Calculated properties

Within LDA, the molybdenum manganese boride MoMnB2 (I41md) is found to have a DOS within ~0.2 eV of EF of 0.526 states/eV per atom, a degree of spin polarisation around EF of 12.38 % and a maximum spin magnetic moment on a single atom of 1.634 μB.
Within LDA, TaFe2 intermetallic (Fd-3m) is found to have a magnetization M of 0.40 μB per atom.